formula & functional & remark & base-10 logarithm of the forward reaction rate constant in s⁻¹ at 200 °C & base-10 logarithm of the forward reaction rate constant in s⁻¹ at 300 °C & base-10 logarithm of the forward reaction rate constant in s⁻¹ at 400 °C & base-10 logarithm of the per-site reverse rate constant in s⁻¹ at 300 °C and unit coverages \\
\hline
elementary step RuO(C₂H₅)F₃* + * → RuO(C₂H₄)F₃* + H* on Ru(0001) & harmonic transition-state theory on rev-vdW-DF2 & this method missed its lab check on barriers & 5.8 & 6.9 & 7.8 & 4.6 \\